compound, case, method, shortest B-Mo distance from the solute [Å], Bader charge of the B solute [e], Voronoi volume of the B solute [Å³]
boron at the Σ9 (114)[1-10] symmetric tilt grain boundary in bcc molybdenum, "preferred segregation site, areal solute density 1/0.84 nm⁻²", DFT (r2SCAN), 2.25, -1.12, 10.6